Simulation summary

With LDA, we obtain for Ge replacing Al (11-fold site) in Cu2Al3 (space group P-3m1, #164) (biaxial ε_∥ = +1.6% on (0001), doping level 1/27) (remark: doubtful: it includes the strain energy of another functional's geometry) a ΔE_sub of 0.8 eV.